Computed values

When Sr3CoRu2O9 (P-3m1) is calculated with r2SCAN meta-GGA, the mean spins with what they induce (Co) is 3.08 μB and the mean spins with what they induce (Ru) is 2.7 μB.
When Ba2CrS4 (Pnma) is calculated with r2SCAN+rVV10, the mean spins with what they induce (Cr) is 2 μB.
We ran r2SCAN meta-GGA on L11 NiCu (R-3m) and found that its mean spins with what they induce (Ni) is 0.37 μB.
We ran r2SCAN+U on LiMoO7P2 (P21) and found that its mean spins with what they induce (Mo) is 3 μB.
When CrLaOS2 (Pnma) is calculated with r2SCAN meta-GGA, the mean spins with what they induce (Cr) is 3 μB.
When olivine-type cobalt(III) phosphate is calculated with r2SCAN+U, the mean spins with what they induce (Co) is 4 μB.
We ran r2SCAN+U on F6Mg2Mn (P-31m) and found that its mean spins with what they induce (Mn) is 5 μB.
We ran r2SCAN+U+rVV10 on RbTlFe2Br8 (P-1) and found that its mean spins with what they induce (Fe) is 5 μB.
When La2MnO6Rh (C2/m) is calculated with r2SCAN+U, the mean spins with what they induce (Mn) is 4 μB.
When Al2FeNi (P4/mmm) is calculated with r2SCAN meta-GGA, the mean spins with what they induce (Fe) is 1.05 μB.
We ran r2SCAN+U on Br8Li5W (Cmmm) and found that its mean spins with what they induce (W) is 3 μB.
We ran r2SCAN+U on F6InMoRb2 (Fm-3m) and found that its mean spins with what they induce (Mo) is 3 μB.
We ran r2SCAN meta-GGA on O8RuSr4Ti (Cmmm) and found that its mean spins with what they induce (Ru) is 2 μB.
When AcMn2O6 (P-31m) is calculated with r2SCAN meta-GGA, the mean spins with what they induce (Mn) is 2.49 μB.
When I8NW2 (P-1) is calculated with r2SCAN meta-GGA, the mean spins with what they induce (W) is 0.50 μB.
We ran r2SCAN meta-GGA on MnSeTeZn (R3m) and found that its mean spins with what they induce (Mn) is 4.9 μB.
When O4VZr (P21/c) is calculated with r2SCAN+U, the mean spins with what they induce (V) is 1 μB.
When Sr2ErCu2GaO7 (Ima2) is calculated with r2SCAN meta-GGA, the mean spins with what they induce (Cu) is 0.63 μB.
We ran r2SCAN meta-GGA on Ruddlesden-Popper Ba2O4Ru and found that its mean spins with what they induce (Ru) is 2.04 μB.
When RbPtTeO6 (P312) is calculated with r2SCAN meta-GGA, the mean spins with what they induce (Pt) is 1 μB.
We ran r2SCAN meta-GGA on CrV4 (R-3m) and found that its mean spins with what they induce (Cr) is 0.80 μB.
When Br8CrCsSn2 (P-1) is calculated with r2SCAN+U+rVV10, the mean spins with what they induce (Cr) is 3 μB.
When elemental manganese (Mn) (Im-3m) is calculated with r2SCAN meta-GGA, the mean spins with what they induce (Mn) is 3.76 μB.
When FeIrCl6 (P-31c) is calculated with r2SCAN+U+rVV10, the mean spins with what they induce (Fe) is 5 μB.
When FeGaV6 (Amm2) is calculated with r2SCAN meta-GGA, the mean spins with what they induce (Fe) is 1.82 μB.
We ran r2SCAN+U on CrMnO6W (P-1) and found that its mean spins with what they induce (Cr) is 3 μB.
When rocksalt europium monoselenide (Fm-3m) is calculated with r2SCAN+U, the mean spins with what they induce (Eu) is 6.99 μB.
We ran r2SCAN+U+rVV10 on Cl2Cu3H6O6Zn (P-3m1) and found that its mean spins with what they induce (Cu) is 1 μB.
We ran r2SCAN meta-GGA on CaLaMnO6Ru (Pc) and found that its mean spins with what they induce (Mn) is 4.41 μB and its mean spins with what they induce (Ru) is 2.41 μB.
We ran r2SCAN+rVV10 on AgCl6ScTl (C2) and found that its mean spins with what they induce (Ag) is 1 μB.
We ran r2SCAN+U on AgF5V (C2/c) and found that its mean spins with what they induce (V) is 1 μB.
We ran r2SCAN+U on Li2NiSn3O8 (R-3m) and found that its mean spins with what they induce (Ni) is 2 μB.